{"compound": "MoRh₂", "space_group": "Cmcm", "method": "r²SCAN", "E_form [eV/atom]": -0.25}